We ran r2SCAN+rVV10 on K2PuAl2Sb4 [C2/m] and found that its maximum sphere-projected spin moment is 4.88 μ_B. We ran r2SCAN+U on InMoO4 [C2/c] and found that its maximum sphere-projected spin moment is 0.50 μ_B. When Tl2AgCrCl6 [C2/m] is calculated with r2SCAN+U+rVV10, the maximum sphere-projected spin moment is 2.77 μ_B. We ran r2SCAN+U on LaY3Cr4O12 [Pm] and found that its maximum sphere-projected spin moment is 2.37 μ_B, its mean spin-splitting energy over the uppermost 1 eV of the occupied bands is 0.018 eV, its avg. spin splitting (CBM to CBM + 1 eV) is 0.013 eV and its ΔE (lowest non-altermagnetic order minus lowest altermagnetic order) is 1.8 meV per magnetic atom. When RbMn3FeO8 [Cm] is calculated with r2SCAN+U, the maximum sphere-projected spin moment is 3.93 μ_B. We ran r2SCAN+U on SrMn(AsO4)2 [C2/m] and found that its maximum sphere-projected spin moment is 2.57 μ_B. When Rb2OsBr2Cl4 [Fmmm] is calculated with r2SCAN+rVV10, the maximum sphere-projected spin moment is 1.18 μ_B. We ran r2SCAN+U on NiNpSn2O8 [Cmmm] and found that its maximum sphere-projected spin moment is 1.72 μ_B.